Simulation summary

When Ti$_{2}$WMoTe$_{8}$ (titanium tungsten molybdenum telluride) (Pmm2, No. 25) is calculated with rVV10, the average DOS within approximately ±0.4 eV of the Fermi level is 0.756 states/eV per atom.
We ran r²SCAN+D3(BJ) on ordered CaMg$_{1.5}$Zn$_{0.5}$ (R$\bar{3}$m, No. 166) and found that its average DOS within approximately ±0.4 eV of the Fermi level is 0.599 states/eV per atom.
When Pd2Au5Ag (Pbam) is calculated with DFT-r2SCAN, the average DOS within approximately ±0.4 eV of the Fermi level is 0.317 states/eV per atom.
We ran BEEF-vdW on a neutral vacant Mo site (Va$_{Mo}$) in Sc-Mo-Cr compound Sc$_{2}$MoCr (P4mm, No. 99) (32 atoms/cell) and found that its average DOS within approximately ±0.4 eV of the Fermi level is 1.164 states/eV per atom.
When a P atom occupying a N lattice site (P$_{N}$) in Ca$_{2}$PtAuN (calcium platinum gold nitride) (P4/mmm, No. 123) (1/8 substitution) is calculated with EV93, the average DOS within approximately ±0.4 eV of the Fermi level is 0.442 states/eV per atom.
When a neutral vacant P site (Va$_{P}$) in NbRhP (niobium rhodium phosphide) (Pnma, No. 62) (24 atoms/cell) is calculated with DFT-HSE06, the average DOS within approximately ±0.4 eV of the Fermi level is 0.395 states/eV per atom.
When a neutral O interstitial in Ca3Ag4Al7 (P-1) (28-atom cell) is calculated with HSE03, the average DOS within approximately ±0.4 eV of the Fermi level is 0.321 states/eV per atom.
We ran r²SCAN+rVV10+SOC on a neutral H interstitial in Ba2TiNbO6 (Fm-3m) (30-atom cell) and found that its average DOS within approximately ±0.4 eV of the Fermi level is 0.252 states/eV per atom.
When a Cd atom occupying an Al lattice site (Cd$_{Al}$) (14-fold site) in La-Cu-Al compound LaCu$_{4}$Al$_{8}$ (C2/m, No. 12) (1/16 substitution) is calculated with rev-vdW-DF2, the average DOS within approximately ±0.4 eV of the Fermi level is 0.269 states/eV per atom.
When an Au atom occupying a Nb lattice site (Au$_{Nb}$) in cubic Laves phase NbCr$_{2}$ (1/8 substitution) is calculated with DFT-HSE06, the average DOS within approximately ±0.4 eV of the Fermi level is 0.579 states/eV per atom.
We ran DFT-r2SCAN on a Hf atom occupying a La lattice site (Hf$_{La}$) (site 1 of 2) in La-Ti-Pd compound La$_{3}$TiPd$_{12}$ (P4/mmm, No. 123) (1/6 substitution) and found that its average DOS within approximately ±0.4 eV of the Fermi level is 0.231 states/eV per atom.
We ran TASK on the La-Rh-Cu-Ga compound La$_{2}$Rh$_{3}$CuGa$_{4}$ (P$\bar{4}$m2, No. 115) and found that its average DOS within approximately ±0.4 eV of the Fermi level is 0.625 states/eV per atom.
When ZrNi$_{2}$P$_{2}$ (zirconium nickel phosphide) (I4/mmm, No. 139) is calculated with DFT-r2SCAN, the average DOS within approximately ±0.4 eV of the Fermi level is 0.354 states/eV per atom.
We ran DFT-PBEsol on an Al atom occupying a Fe lattice site (Al$_{Fe}$) (next to 2 Fe and 10 Pt) in Fe-Pt compound Fe$_{3}$Pt$_{5}$ (P2/m, No. 10) (1/12 substitution) and found that its average DOS within approximately ±0.4 eV of the Fermi level is 0.840 states/eV per atom, its spin polarisation in the vicinity of the Fermi level is 0.04 %, its total spin magnetic moment of the cell is 3.849 Bohr magnetons and its maximum site-projected spin moment is 3.124 Bohr magnetons.
We ran rVV10 on Zr$_{3}$NbTe$_{8}$ (zirconium niobium telluride) (R$\bar{3}$m, No. 166) and found that its average DOS within approximately ±0.4 eV of the Fermi level is 0.499 states/eV per atom.
When Hf$_{2}$Rh$_{6}$C (hafnium rhodium carbide) (Fm$\bar{3}$m, No. 225) is calculated with DFT-PBEsol, the average DOS within approximately ±0.4 eV of the Fermi level is 0.523 states/eV per atom.